DFT results

compound & case & method & remark & initial-state In 1s core-level shift (CLS) from the mean In binding energy in the defect-free film [eV] & initial-state chemical shift of the In 1s XPS binding energy from the same atom's defect-free value [eV] \\
\hline
a-InGaZnO4 (cooling rate 270 K/ps) & In atom (bonded to 5 O; 3.98 Å from the defect) at an O vacancy (charge 0; the missing O was bonded to 1 In, 1 Ga and 2 Zn; nearest metals In at 1.6 Å, Zn at 1.8 Å, Ga at 2.3 Å, Zn at 2.8 Å and Ga at 3.4 Å) & r2SCAN meta-GGA & not checked against measurements; a learned potential made the glass; with the core hole its sign may differ & -0.36 & -0.01 \\